r²SCAN run on amorphous InZnO_x (In/Zn = 2/1), 15 O atoms (those within 4 Å of the defect) at an O vacancy holding one H (charge -1; as H on metal; the missing O was bonded to 3 In; nearest metals In at 1.9 Å, In at 2.0 Å, In at 2.7 Å, Zn at 3.0 Å and Zn at 3.1 Å) (remark: not checked against measurements; a learned potential made the glass; it may ionize in a larger cell; metals trap two of the electrons, and in HSE06 such forms are almost never as stable as charge +1; without the cell's charged background, about 0.2 eV higher per unit of positive charge) finished: site-averaged initial-state O 1s CLBE shift relative to the same sites without the defect = 0.01 eV
r²SCAN run on amorphous mixed oxide of indium, gallium and zinc in the atomic proportions 2:1:2, 12 O atoms (those within 4 Å of the defect) at an O vacancy holding one H (charge +1; as H on metal; the missing O was bonded to 1 In, 1 Ga and 1 Zn; nearest metals Ga at 1.7 Å, In at 2.3 Å, Zn at 2.4 Å, In at 3.3 Å and Zn at 3.3 Å) (remark: not checked against measurements; a learned potential made the glass; without the cell's charged background, about 0.2 eV higher per unit of positive charge) finished: site-averaged initial-state O 1s CLBE shift relative to the same sites without the defect = 0.01 eV